Relaxed structures from a DFT study of the reaction Zr(NEtMe)4 → Zr(NEtMe)3* + NEtMe* (dissociative adsorption) on bare α-Al2O3(0001)

They can include metastable forms, forms that only their symmetry keeps from distorting, and reference structures, such as a clean host or a free molecule. Many lattices were held, and may come from another functional. Learned potentials proposed many of the starting structures, and made any amorphous part.

A slab (56 Al, 12 C, 32 H, 4 N, 84 O and 1 Zr atoms), relaxed in r2SCAN+rVV10 with the first 35 atoms held:
189
Lattice="12.5758 0 0 -6.2879 10.891 0 0 0 27.5" pbc="T T F"
Al 0.001 0 6
Al 8.085 1.556 6
Al 3.594 3.112 6
Al -0.897 4.668 6
Al 7.187 6.224 6
Al 2.696 7.78 6
Al -1.796 9.335 6
O 11.002 0.59 6.137
O 1.299 1.069 6.137
O 3.871 1.453 6.137
O 6.511 2.146 6.137
O 9.383 2.625 6.137
O -0.621 3.009 6.137
O 2.019 3.702 6.137
O 4.892 4.181 6.137
O 7.464 4.565 6.137
O -2.472 5.258 6.137
O 0.401 5.737 6.137
O 2.972 6.121 6.137
O 5.612 6.814 6.137
O -4.091 7.293 6.137
O -1.519 7.677 6.137
O 1.121 8.369 6.137
O 3.994 8.848 6.137
O 6.565 9.233 6.137
O -3.37 9.925 6.137
O -0.498 10.404 6.137
O 2.074 10.788 6.137
Al 5.39 1.038 7.002
Al 0.899 2.594 7.002
Al 8.984 4.149 7.002
Al 4.492 5.705 7.002
Al 0.001 7.261 7.002
Al -4.49 8.817 7.002
Al 3.594 10.373 7.002
Al 2.695 0.521 7.282
Al 10.78 2.074 7.283
Al 6.289 3.631 7.282
Al 1.798 5.186 7.281
Al -2.695 6.741 7.282
Al 5.39 8.299 7.281
Al 0.901 9.854 7.281
O 4.276 0.06 8.289
O 6.787 0.556 8.278
O 9.595 0.929 8.277
O -0.21 1.622 8.277
O 2.301 2.112 8.282
O 5.099 2.488 8.281
O 7.87 3.172 8.282
O 10.381 3.673 8.278
O 0.611 4.048 8.282
O 3.382 4.733 8.272
O 5.89 5.23 8.271
O 8.701 5.604 8.282
O -1.114 6.291 8.279
O 1.403 6.787 8.281
O 4.206 7.153 8.271
O 6.975 7.839 8.282
O -3.087 8.341 8.288
O -0.289 8.714 8.287
O 2.476 9.401 8.281
O 4.998 9.896 8.282
O -4.772 10.267 8.278
Al 0.008 0.005 9.167
Al 8.084 1.549 9.166
Al 3.589 3.119 9.175
Al -0.902 4.67 9.166
Al 7.183 6.216 9.175
Al 2.704 7.781 9.173
Al -1.795 9.335 9.19
Al 5.384 1.039 9.57
Al 0.907 2.597 9.603
Al 8.977 4.152 9.602
Al 4.492 5.705 9.565
Al 0.005 7.264 9.568
Al -4.489 8.813 9.567
Al 3.595 10.366 9.602
O 2.215 3.599 10.441
O 7.456 4.788 10.439
O 3.805 8.729 10.436
O 8.384 0.127 10.486
O 11.186 0.501 10.456
O 1.091 0.974 10.488
O 3.883 1.655 10.487
O 6.676 2.022 10.467
O 9.215 2.512 10.462
O -0.628 3.214 10.463
O 4.711 4.099 10.478
O -2.283 5.121 10.488
O 0.213 5.653 10.469
O 2.992 6.323 10.478
O 5.773 6.695 10.483
O 8.304 7.206 10.487
O -1.494 7.877 10.497
O 1.286 8.257 10.483
O 6.592 9.437 10.469
O -3.212 9.803 10.504
O -0.685 10.324 10.498
Al 10.783 2.073 11.375
Al 2.667 0.543 11.5
Al 6.304 3.634 11.459
Al 1.795 5.174 11.458
Al -2.696 6.71 11.489
Al 5.378 8.313 11.458
Al 0.926 9.867 11.49
Al 12.557 0.017 11.745
Al 8.105 1.564 11.744
Al -0.893 4.643 11.744
Al 2.706 7.804 11.75
Al 3.57 3.11 11.755
Al 7.204 6.204 11.755
Al -1.797 9.336 11.777
O 7.708 3.099 12.53
O 5.128 9.801 12.52
O 6.985 0.467 12.636
Al 5.391 1.041 12.641
O 2.427 2.023 12.602
O 5.109 2.705 12.609
O 0.63 4.231 12.551
O 3.192 4.641 12.61
O 6.08 5.109 12.627
Al 4.501 5.712 12.629
O 8.723 5.759 12.589
O -1.289 6.164 12.631
O 1.587 6.675 12.609
Al 0.004 7.26 12.633
O 4.216 7.379 12.625
O 6.782 7.74 12.609
O -2.911 8.21 12.628
Al -4.492 8.817 12.613
O -0.266 8.93 12.628
O 2.323 9.337 12.587
O -4.797 10.485 12.639
O -2.211 10.865 12.631
O 9.63 1.18 12.717
O -0.444 1.533 12.706
O -1.99 3.506 12.707
Al 0.904 2.633 13.11
Al 8.958 4.132 13.081
Al 3.607 10.35 13.099
Zr 10.785 2.069 14.619
H 2.185 4.813 14.663
H -2.297 5.489 14.697
N 9.162 3.715 14.91
H 1.987 8.666 14.855
H 4.804 8.687 14.93
N 3.953 10.657 14.928
H 7.637 2.279 14.964
N 0.457 2.636 14.957
H 7.9 6.2 15.022
H 5.969 9.988 14.994
H 1.319 0.701 15.14
H -0.256 4.588 15.138
H 7.053 3.903 15.217
H 8.232 0.254 15.274
H 2.475 2.009 15.265
C 4.986 9.679 15.359
C 1.459 1.709 15.543
C 7.878 3.223 15.459
C 9.664 5.016 15.475
C 0.464 3.942 15.655
C 1.807 4.659 15.677
C 2.714 10.516 15.74
C 2.173 9.093 15.844
C 8.566 5.994 15.865
H 1.681 5.64 16.146
H -3.545 6.938 16.164
H 2.551 4.108 16.259
H -2.247 4.849 16.327
H 2.858 8.437 16.388
H 1.227 9.113 16.393
H 5.016 9.589 16.448
H 7.895 3.056 16.536
H 12.154 0.641 16.589
H 1.396 1.68 16.632
H 9.18 0.029 16.743
N 10.638 2.118 16.723
H 0.095 3.793 16.68
H 7.97 5.631 16.707
C 11.55 1.163 17.328
H 9.437 3.692 17.427
C 10.014 2.859 17.814
H 11.031 0.386 17.906
H -0.33 1.667 18.02
H 8.268 1.605 18.166
H -1.766 3.306 18.438
C 9.098 2.042 18.728
H 9.625 1.233 19.238
H 8.678 2.693 19.5

A slab (56 Al, 12 C, 32 H, 4 N, 84 O and 1 Zr atoms), relaxed in r2SCAN+rVV10 with the first 35 atoms held:
189
Lattice="12.5758 0 0 -6.2879 10.891 0 0 0 27.5" pbc="T T F"
Al 0.001 0 6
Al 8.085 1.556 6
Al 3.594 3.112 6
Al -0.897 4.668 6
Al 7.187 6.224 6
Al 2.696 7.78 6
Al -1.796 9.335 6
O 11.002 0.59 6.137
O 1.299 1.069 6.137
O 3.871 1.453 6.137
O 6.511 2.146 6.137
O 9.383 2.625 6.137
O -0.621 3.009 6.137
O 2.019 3.702 6.137
O 4.892 4.181 6.137
O 7.464 4.565 6.137
O -2.472 5.258 6.137
O 0.401 5.737 6.137
O 2.972 6.121 6.137
O 5.612 6.814 6.137
O -4.091 7.293 6.137
O -1.519 7.677 6.137
O 1.121 8.369 6.137
O 3.994 8.848 6.137
O 6.565 9.233 6.137
O -3.37 9.925 6.137
O -0.498 10.404 6.137
O 2.074 10.789 6.137
Al 5.391 1.038 7.002
Al 0.899 2.594 7.002
Al 8.984 4.149 7.002
Al 4.492 5.705 7.002
Al 0.001 7.261 7.002
Al -4.491 8.817 7.002
Al 3.594 10.373 7.002
Al 2.697 0.52 7.28
Al 10.778 2.072 7.281
Al 6.29 3.631 7.287
Al 1.8 5.187 7.277
Al -2.697 6.743 7.279
Al 5.389 8.298 7.281
Al 0.9 9.854 7.284
O 4.276 0.064 8.286
O 6.79 0.555 8.291
O 9.59 0.931 8.289
O -0.21 1.624 8.273
O 2.306 2.115 8.282
O 5.107 2.487 8.284
O 7.877 3.166 8.302
O 10.379 3.668 8.284
O 0.618 4.05 8.27
O 3.385 4.73 8.272
O 5.892 5.227 8.272
O 8.699 5.6 8.279
O -1.116 6.293 8.273
O 1.399 6.785 8.273
O 4.204 7.15 8.267
O 6.97 7.843 8.274
O -3.091 8.344 8.281
O -0.294 8.715 8.281
O 2.473 9.403 8.283
O 4.995 9.898 8.278
O -4.774 10.27 8.275
Al -0.896 4.678 9.146
Al 0.006 0.005 9.158
Al 8.079 1.54 9.203
Al 3.602 3.121 9.179
Al 7.183 6.219 9.168
Al 2.699 7.775 9.165
Al -1.8 9.339 9.181
Al 5.392 1.042 9.58
Al 0.931 2.601 9.585
Al 8.974 4.148 9.604
Al 4.49 5.702 9.576
Al 0 7.267 9.569
Al -4.499 8.82 9.566
Al 3.587 10.357 9.611
O 11.174 0.505 10.448
O -0.602 3.244 10.42
O 2.217 3.601 10.449
O 3.804 8.72 10.427
O 8.398 0.133 10.525
O 1.083 0.98 10.477
O 3.883 1.658 10.486
O 6.688 2.018 10.497
O 9.227 2.489 10.516
O 4.714 4.09 10.482
O 7.46 4.775 10.453
O -2.286 5.13 10.47
O 0.21 5.651 10.465
O 2.978 6.315 10.469
O 5.778 6.698 10.47
O 8.294 7.208 10.459
O -1.511 7.882 10.481
O 1.278 8.252 10.463
O 6.573 9.448 10.462
O -3.217 9.813 10.489
O -0.687 10.321 10.495
Al 10.853 2.111 11.267
Al 2.658 0.545 11.487
Al 6.318 3.619 11.479
Al 1.791 5.166 11.468
Al -2.709 6.733 11.456
Al 5.362 8.319 11.457
Al 0.918 9.856 11.49
Al 12.527 0.013 11.739
Al -0.894 4.667 11.718
Al 7.177 6.223 11.734
Al 2.687 7.781 11.729
Al 8.15 1.518 11.844
Al 3.578 3.112 11.756
Al -1.808 9.343 11.764
O 2.288 9.302 12.548
O 5.115 9.811 12.541
O -0.479 1.575 12.622
O 2.43 2.021 12.6
O 5.112 2.704 12.623
O 7.736 3.081 12.602
O 10.531 3.502 12.611
O 0.603 4.216 12.57
O 3.188 4.635 12.629
O 6.079 5.11 12.628
O 8.703 5.817 12.561
O -1.305 6.169 12.619
O 1.569 6.656 12.602
O 4.204 7.369 12.605
O 6.769 7.754 12.595
O -2.932 8.226 12.613
O -0.29 8.922 12.624
O -4.817 10.501 12.626
O -2.224 10.868 12.624
O 6.968 0.445 12.656
Al 5.383 1.037 12.663
Al 4.496 5.707 12.711
Al -0.004 7.26 12.68
Al -4.511 8.834 12.653
O 9.597 1.024 13.05
Al 0.901 2.607 13.105
Al 8.945 4.214 13.064
Al 3.597 10.098 13.322
Zr 10.685 2.172 14.448
H -1.324 4.78 14.709
H -2.869 6.732 14.671
H 5.737 9.056 14.827
N 0.378 2.485 14.929
N 9.329 3.967 14.88
H 0.166 0.365 14.969
H 2.971 3.433 14.959
H 1.826 0.908 15.134
N 3.723 9.529 15.051
H 0.716 4.52 15.239
H 1.624 9.473 15.223
H 4.743 7.711 15.34
H 2.401 7.884 15.268
C 0.794 1.145 15.418
H 7.427 3.234 15.399
C -2.166 4.822 15.417
H 8.607 1.023 15.494
C 4.9 8.8 15.486
C -2.521 6.292 15.608
C 2.509 8.94 15.587
C 0.951 3.581 15.749
C 8.134 3.995 15.732
H 7.629 4.966 15.653
C 2.462 3.493 15.926
H -1.63 6.837 15.935
N 10.392 1.713 16.424
H -1.826 4.399 16.374
H 2.818 4.392 16.437
H -3.284 6.417 16.38
H 0.693 1.068 16.504
C 9.062 1.121 16.495
H 2.755 2.629 16.528
H 0.467 3.614 16.735
H 2.47 8.948 16.688
H 8.391 3.822 16.782
H 9.118 0.106 16.896
C 5.301 9.043 16.938
H 8.363 1.715 17.095
H 5.561 10.093 17.09
H 6.168 8.43 17.208
H -0.555 2.182 17.622
H 4.493 8.791 17.632
C 10.995 1.826 17.738
H 11.064 0.82 18.187
H 10.227 3.769 18.374
C 10.28 2.739 18.735
H 9.264 2.4 18.949
H 10.829 2.742 19.681

A slab (56 Al, 12 C, 32 H, 4 N, 84 O and 1 Zr atoms), relaxed in r2SCAN+rVV10 with the first 35 atoms held:
189
Lattice="12.5758 0 0 -6.2879 10.891 0 0 0 27.5" pbc="T T F"
Al 0.001 0 6
Al 8.085 1.556 6
Al 3.594 3.112 6
Al -0.897 4.668 6
Al 7.187 6.224 6
Al 2.696 7.78 6
Al -1.796 9.335 6
O 11.002 0.59 6.137
O 1.299 1.069 6.137
O 3.871 1.453 6.137
O 6.511 2.146 6.137
O 9.383 2.625 6.137
O -0.621 3.009 6.137
O 2.019 3.702 6.137
O 4.892 4.181 6.137
O 7.464 4.565 6.137
O -2.472 5.258 6.137
O 0.401 5.737 6.137
O 2.972 6.121 6.137
O 5.612 6.814 6.137
O -4.091 7.293 6.137
O -1.519 7.677 6.137
O 1.121 8.369 6.137
O 3.994 8.848 6.137
O 6.565 9.233 6.137
O -3.37 9.925 6.137
O -0.498 10.404 6.137
O 2.074 10.789 6.137
Al 5.391 1.038 7.002
Al 0.899 2.594 7.002
Al 8.984 4.149 7.002
Al 4.492 5.705 7.002
Al 0.001 7.261 7.002
Al -4.491 8.817 7.002
Al 3.594 10.373 7.002
Al 2.697 0.52 7.279
Al 10.778 2.072 7.282
Al 6.29 3.631 7.287
Al 1.8 5.187 7.277
Al -2.697 6.743 7.279
Al 5.389 8.298 7.281
Al 0.9 9.854 7.284
O 4.276 0.064 8.285
O 6.79 0.555 8.291
O 9.59 0.932 8.29
O -0.21 1.624 8.274
O 2.306 2.115 8.282
O 5.107 2.487 8.284
O 7.878 3.166 8.303
O 10.379 3.668 8.285
O 0.617 4.05 8.27
O 3.385 4.73 8.271
O 5.893 5.227 8.272
O 8.699 5.6 8.279
O -1.117 6.293 8.273
O 1.398 6.785 8.272
O 4.204 7.15 8.267
O 6.971 7.843 8.274
O -3.091 8.344 8.28
O -0.294 8.716 8.281
O 2.472 9.404 8.283
O 4.995 9.899 8.278
O -4.774 10.27 8.275
Al -0.896 4.679 9.147
Al 0.007 0.005 9.158
Al 8.079 1.54 9.205
Al 3.603 3.121 9.178
Al 7.182 6.219 9.167
Al 2.698 7.775 9.164
Al -1.801 9.339 9.181
Al 5.392 1.041 9.579
Al 0.932 2.601 9.585
Al 8.974 4.148 9.606
Al 4.49 5.702 9.577
Al -0.001 7.268 9.569
Al -4.498 8.819 9.566
Al 3.587 10.357 9.611
O 11.175 0.505 10.448
O -0.603 3.245 10.42
O 2.218 3.601 10.446
O 3.803 8.72 10.425
O 8.4 0.134 10.527
O 1.083 0.98 10.477
O 3.884 1.657 10.486
O 6.688 2.018 10.497
O 9.23 2.489 10.521
O 4.715 4.09 10.48
O 7.46 4.775 10.454
O -2.286 5.128 10.474
O 0.208 5.652 10.463
O 2.975 6.316 10.465
O 5.779 6.699 10.468
O 8.294 7.207 10.458
O -1.512 7.882 10.481
O 1.277 8.253 10.462
O 6.574 9.448 10.462
O -3.218 9.813 10.489
O -0.687 10.322 10.496
Al 10.858 2.111 11.265
Al 2.658 0.544 11.487
Al 6.317 3.619 11.479
Al 1.791 5.166 11.464
Al -2.71 6.733 11.457
Al 5.361 8.319 11.454
Al 0.918 9.856 11.491
Al 12.527 0.011 11.74
Al -0.894 4.669 11.72
Al 7.177 6.224 11.733
Al 2.685 7.781 11.726
Al 8.151 1.518 11.849
Al 3.578 3.114 11.754
Al -1.81 9.342 11.765
O 2.286 9.301 12.548
O 5.112 9.81 12.537
O -0.479 1.573 12.623
O 2.432 2.021 12.598
O 5.112 2.705 12.621
O 7.736 3.081 12.603
O 10.533 3.504 12.627
O 0.606 4.213 12.559
O 3.188 4.637 12.627
O 6.079 5.111 12.628
O 8.702 5.816 12.561
O -1.306 6.17 12.623
O 1.568 6.655 12.601
O 4.203 7.368 12.6
O 6.768 7.755 12.593
O -2.934 8.226 12.613
O -0.292 8.922 12.624
O -4.818 10.503 12.63
O -2.225 10.867 12.624
O 6.966 0.444 12.655
Al 5.381 1.037 12.651
Al 4.496 5.707 12.723
Al -0.005 7.26 12.683
Al -4.513 8.836 12.659
O 9.593 1.022 13.068
Al 0.903 2.605 13.102
Al 8.939 4.216 13.075
Al 3.596 10.092 13.325
Zr 10.686 2.179 14.444
H -2.884 6.734 14.642
H -1.344 4.792 14.791
H 5.728 8.989 14.765
N 0.385 2.542 14.925
H 3.002 3.409 14.939
N 9.309 3.96 14.892
N 3.732 9.502 15.045
H 0.207 0.426 15.054
H 0.764 4.588 15.081
H 1.843 1.012 15.303
H 4.718 7.655 15.28
H 2.382 7.882 15.27
H 1.635 9.485 15.257
H 7.435 3.146 15.398
C 4.902 8.739 15.44
C 0.79 1.239 15.506
C -2.219 4.838 15.459
H 8.638 0.95 15.588
C -2.599 6.308 15.605
C 2.517 8.932 15.598
C 0.97 3.688 15.669
C 8.115 3.926 15.745
H 7.574 4.879 15.691
C 2.476 3.584 15.883
H -1.736 6.863 15.988
H 2.842 4.526 16.301
H -3.415 6.435 16.321
N 10.423 1.738 16.437
H -1.916 4.442 16.438
C 9.134 1.069 16.566
H 0.611 1.215 16.585
H 2.737 2.786 16.582
H 0.478 3.81 16.642
H 2.499 8.928 16.7
H 8.38 3.741 16.791
C 5.344 8.957 16.882
H 9.243 0.058 16.961
H 5.599 10.007 17.035
H 6.222 8.346 17.117
H 8.448 1.642 17.206
H -0.79 2.832 17.567
H 4.559 8.695 17.598
C 10.88 2.24 17.721
H 10.123 2.933 18.132
H 12.012 0.551 18.507
C 11.168 1.184 18.785
H 10.305 0.536 18.956
H 11.409 1.677 19.731

A slab (56 Al, 12 C, 32 H, 4 N, 84 O and 1 Zr atoms), relaxed in r2SCAN+rVV10 with the first 35 atoms held:
189
Lattice="12.5758 0 0 -6.2879 10.891 0 0 0 27.5" pbc="T T F"
Al 0.001 0 6
Al 8.085 1.556 6
Al 3.594 3.112 6
Al -0.897 4.668 6
Al 7.187 6.224 6
Al 2.696 7.78 6
Al -1.796 9.335 6
O 11.002 0.59 6.137
O 1.299 1.069 6.137
O 3.871 1.453 6.137
O 6.511 2.146 6.137
O 9.383 2.625 6.137
O -0.621 3.009 6.137
O 2.019 3.702 6.137
O 4.892 4.181 6.137
O 7.464 4.565 6.137
O -2.472 5.258 6.137
O 0.401 5.737 6.137
O 2.972 6.121 6.137
O 5.612 6.814 6.137
O -4.091 7.293 6.137
O -1.519 7.677 6.137
O 1.121 8.369 6.137
O 3.994 8.848 6.137
O 6.565 9.233 6.137
O -3.37 9.925 6.137
O -0.498 10.404 6.137
O 2.074 10.789 6.137
Al 5.391 1.038 7.002
Al 0.899 2.594 7.002
Al 8.984 4.149 7.002
Al 4.492 5.705 7.002
Al 0.001 7.261 7.002
Al -4.491 8.817 7.002
Al 3.594 10.373 7.002
Al 2.697 0.52 7.279
Al 10.778 2.072 7.281
Al 6.29 3.631 7.286
Al 1.8 5.186 7.277
Al -2.697 6.743 7.279
Al 5.388 8.298 7.281
Al 0.9 9.854 7.284
O 4.276 0.064 8.285
O 6.79 0.555 8.291
O 9.589 0.931 8.289
O -0.21 1.625 8.273
O 2.306 2.115 8.282
O 5.108 2.487 8.283
O 7.878 3.166 8.303
O 10.379 3.668 8.285
O 0.617 4.051 8.271
O 3.385 4.73 8.271
O 5.892 5.227 8.272
O 8.699 5.6 8.279
O -1.116 6.293 8.275
O 1.398 6.785 8.273
O 4.203 7.15 8.267
O 6.97 7.843 8.274
O -3.091 8.344 8.28
O -0.294 8.715 8.281
O 2.472 9.403 8.283
O 4.995 9.899 8.278
O -4.775 10.27 8.274
Al -0.896 4.679 9.148
Al 0.007 0.005 9.158
Al 8.079 1.539 9.204
Al 3.603 3.122 9.179
Al 7.182 6.219 9.166
Al 2.698 7.775 9.165
Al -1.801 9.339 9.18
Al 5.392 1.042 9.579
Al 0.933 2.602 9.585
Al 8.974 4.149 9.605
Al 4.488 5.702 9.577
Al -0.001 7.266 9.569
Al -4.5 8.819 9.566
Al 3.586 10.356 9.611
O 11.174 0.505 10.447
O -0.602 3.246 10.42
O 2.218 3.603 10.447
O 3.802 8.72 10.426
O 8.4 0.133 10.527
O 1.081 0.979 10.473
O 3.883 1.658 10.483
O 6.69 2.018 10.495
O 9.23 2.488 10.521
O 4.714 4.09 10.481
O 7.46 4.775 10.454
O -2.286 5.128 10.474
O 0.208 5.651 10.468
O 2.975 6.315 10.467
O 5.778 6.699 10.468
O 8.293 7.208 10.457
O -1.512 7.882 10.482
O 1.276 8.252 10.463
O 6.573 9.448 10.462
O -3.218 9.814 10.488
O -0.688 10.322 10.496
Al 10.86 2.113 11.261
Al 2.657 0.546 11.477
Al 6.317 3.619 11.478
Al 1.79 5.162 11.47
Al -2.711 6.733 11.456
Al 5.36 8.319 11.455
Al 0.918 9.855 11.492
Al 12.524 0.011 11.74
Al -0.893 4.667 11.724
Al 7.174 6.225 11.732
Al 2.685 7.779 11.728
Al 8.148 1.518 11.845
Al 3.577 3.114 11.757
Al -1.81 9.344 11.764
O 2.286 9.299 12.55
O 5.111 9.81 12.538
O -0.483 1.572 12.622
O 2.426 2.021 12.587
O 5.112 2.702 12.618
O 7.735 3.081 12.602
O 10.528 3.502 12.622
O 0.602 4.204 12.571
O 3.186 4.635 12.631
O 6.078 5.111 12.627
O 8.7 5.82 12.559
O -1.307 6.17 12.622
O 1.566 6.654 12.602
O 4.202 7.367 12.601
O 6.767 7.756 12.593
O -2.935 8.228 12.612
O -0.293 8.923 12.625
O -4.819 10.504 12.629
O -2.226 10.869 12.622
O 6.967 0.444 12.654
Al 5.383 1.036 12.66
Al 4.494 5.706 12.72
Al -0.006 7.261 12.679
Al -4.514 8.836 12.66
O 9.587 1.018 13.076
Al 0.901 2.594 13.117
Al 8.936 4.219 13.069
Al 3.596 10.087 13.33
Zr 10.668 2.176 14.442
H -2.913 6.747 14.642
H 2.637 0.784 14.656
H -1.347 4.82 14.748
H 5.747 9.033 14.792
N 0.383 2.507 14.943
N 9.316 3.975 14.883
H 0.182 0.413 15.046
N 3.736 9.497 15.05
H 0.75 4.576 15.162
H 1.638 9.438 15.242
H 4.76 7.67 15.274
H 2.416 7.849 15.254
H 7.441 3.169 15.392
C -2.207 4.857 15.435
C 4.917 8.755 15.451
H 8.565 0.904 15.583
C 0.715 1.206 15.595
C -2.596 6.323 15.596
C 2.527 8.9 15.589
C 2.192 0.837 15.651
C 0.961 3.642 15.688
C 8.131 3.938 15.746
H 7.599 4.896 15.716
H 2.051 3.553 15.751
H -1.728 6.887 15.953
H -4.004 10.743 16.12
H 2.761 1.541 16.265
H -3.392 6.443 16.335
N 10.331 1.738 16.429
H -1.882 4.459 16.406
C 9.054 1.044 16.559
H 0.301 1.21 16.608
H 0.575 3.711 16.711
H 2.499 8.891 16.69
H 8.403 3.73 16.786
C 5.335 8.962 16.903
H 9.183 0.042 16.971
H 6.226 8.37 17.138
H 5.561 10.015 17.078
H 8.355 1.611 17.192
H -0.906 2.863 17.558
H 4.548 8.666 17.604
C 10.766 2.268 17.71
H 10.001 2.966 18.099
H 11.885 0.591 18.543
C 11.041 1.234 18.799
H 10.174 0.595 18.979
H 11.278 1.747 19.736

A slab (56 Al, 12 C, 32 H, 4 N, 84 O and 1 Zr atoms), relaxed in r2SCAN+rVV10 with the first 35 atoms held:
189
Lattice="12.5758 0 0 -6.2879 10.891 0 0 0 27.5" pbc="T T F"
Al 0.001 0 6
Al 8.085 1.556 6
Al 3.594 3.112 6
Al -0.897 4.668 6
Al 7.187 6.224 6
Al 2.696 7.78 6
Al -1.796 9.335 6
O 11.002 0.59 6.137
O 1.299 1.069 6.137
O 3.871 1.453 6.137
O 6.511 2.146 6.137
O 9.383 2.625 6.137
O -0.621 3.009 6.137
O 2.019 3.702 6.137
O 4.892 4.181 6.137
O 7.464 4.565 6.137
O -2.472 5.258 6.137
O 0.401 5.737 6.137
O 2.972 6.121 6.137
O 5.612 6.814 6.137
O -4.091 7.293 6.137
O -1.519 7.677 6.137
O 1.121 8.369 6.137
O 3.994 8.848 6.137
O 6.565 9.233 6.137
O -3.37 9.925 6.137
O -0.498 10.404 6.137
O 2.074 10.788 6.137
Al 5.39 1.038 7.002
Al 0.899 2.594 7.002
Al 8.984 4.149 7.002
Al 4.492 5.705 7.002
Al 0.001 7.261 7.002
Al -4.49 8.817 7.002
Al 3.594 10.373 7.002
Al 2.694 0.522 7.29
Al 10.791 2.07 7.278
Al 6.279 3.632 7.277
Al 1.799 5.182 7.286
Al -2.689 6.747 7.284
Al 5.389 8.305 7.282
Al 0.898 9.846 7.278
O 4.279 0.057 8.287
O 6.778 0.55 8.26
O 9.591 0.948 8.277
O -0.218 1.622 8.272
O 2.299 2.116 8.27
O 5.108 2.489 8.28
O 7.874 3.173 8.274
O 10.377 3.682 8.276
O 0.617 4.049 8.271
O 3.397 4.733 8.271
O 5.925 5.225 8.302
O 8.679 5.597 8.297
O -1.126 6.274 8.297
O 1.402 6.781 8.282
O 4.219 7.149 8.28
O 6.968 7.856 8.277
O -3.089 8.334 8.288
O -0.289 8.702 8.281
O 2.482 9.398 8.279
O 4.995 9.905 8.285
O -4.775 10.262 8.28
Al 8.056 1.531 9.094
Al 0.008 0.016 9.189
Al 3.585 3.11 9.181
Al -0.87 4.649 9.194
Al 7.183 6.28 9.177
Al 2.706 7.773 9.176
Al -1.792 9.331 9.187
Al 8.994 4.143 9.492
Al 5.359 1.033 9.611
Al 0.912 2.588 9.63
Al 4.492 5.695 9.583
Al 0 7.25 9.581
Al -4.486 8.842 9.591
Al 3.616 10.364 9.607
O 8.356 0.12 10.425
O 6.704 2.038 10.441
O -0.624 3.233 10.437
O 2.22 3.607 10.442
O 11.166 0.5 10.48
O 1.11 0.946 10.451
O 3.859 1.67 10.453
O 9.207 2.588 10.528
O 4.723 4.09 10.473
O -2.375 5.106 10.536
O 0.198 5.643 10.483
O 2.993 6.321 10.483
O 5.814 6.662 10.494
O 8.289 7.198 10.473
O -1.496 7.882 10.499
O 1.291 8.251 10.475
O 3.818 8.729 10.451
O 6.576 9.436 10.488
O -3.186 9.814 10.492
O -0.659 10.306 10.479
O 7.577 4.651 10.622
Al 2.683 0.557 11.51
Al 10.862 2.084 11.507
Al 6.222 3.587 11.483
Al 1.792 5.143 11.503
Al -2.688 6.76 11.521
Al 5.385 8.337 11.493
Al 0.917 9.844 11.46
Al 8.082 1.521 11.579
Al 2.711 7.789 11.749
Al 0.001 0.043 11.783
Al 3.547 3.075 11.772
Al -0.855 4.623 11.814
Al 7.188 6.236 11.802
Al -1.782 9.379 11.77
Al 8.981 4.166 12.102
O 4.119 0.001 12.622
O -0.368 1.563 12.613
O 2.416 2.005 12.603
O 5.11 2.659 12.578
O 10.519 3.545 12.589
O 0.653 4.196 12.598
O 3.207 4.624 12.623
O 6.077 5.082 12.638
O 8.717 5.802 12.603
O -1.281 6.187 12.62
O 1.592 6.676 12.618
O 4.228 7.369 12.626
O 6.782 7.758 12.644
O -2.899 8.249 12.639
O -0.253 8.948 12.641
O 2.32 9.34 12.564
O 5.149 9.81 12.613
O -4.768 10.481 12.641
O 6.994 0.526 12.67
O 9.519 1.12 12.657
O 7.767 2.984 12.707
Al 4.497 5.699 12.704
Al 0.012 7.268 12.689
Al -4.486 8.825 12.733
Al 3.607 10.34 13.131
Al 5.352 1.059 13.156
Al 0.907 2.599 13.297
Zr 8.12 1.58 14.361
H 7.689 4.912 14.6
H 11.089 1.346 14.897
H -2.436 5.208 14.889
N 5.936 1.252 14.968
H -2.295 10.148 15.011
N 3.268 10.742 14.976
N 0.877 2.706 15.108
H -0.174 4.498 15.146
H 0.199 10.13 15.145
H 5.478 3.293 15.183
H 2.189 5.149 15.224
H 2.074 9.039 15.23
H 1.657 0.793 15.405
H 5.353 10.653 15.425
C 10.804 0.471 15.494
N 8.372 3.189 15.523
C 8.166 4.628 15.54
H 3.783 8.768 15.504
H 4.19 2.219 15.738
C 5.277 2.352 15.699
C -3.12 5.419 15.713
H -3.338 6.491 15.692
C 2.962 9.478 15.696
C -0.382 10.866 15.721
C 0.507 3.926 15.788
C 1.368 1.679 15.983
C -1.776 10.298 15.962
C 1.695 4.826 16.146
H 7.459 4.869 16.353
H 10.712 0.78 16.538
H -1.697 9.334 16.472
H 3.911 0.073 16.585
H 2.255 1.978 16.575
H 6.407 0.117 16.691
H 0.611 1.36 16.728
H 5.656 2.421 16.727
H -0.061 3.69 16.71
H -2.622 5.188 16.66
H 1.372 5.714 16.704
H 8.61 1.498 16.781
C 8.636 2.606 16.826
H 2.427 4.295 16.764
H 9.63 2.857 17.219
C 2.772 9.593 17.2
H 1.951 10.265 17.463
H 7.873 2.901 17.562
H 2.532 8.608 17.608
H 3.676 9.944 17.702
